With r²SCAN+rVV10, we obtain for MnTi5S10 [P-3m1] a states at the Fermi level of 0.22 per eV per atom. Calculations on Cu11Sb3 [Amm2] with r2SCAN meta-GGA yield a states at the Fermi level of 0.21 per eV per atom.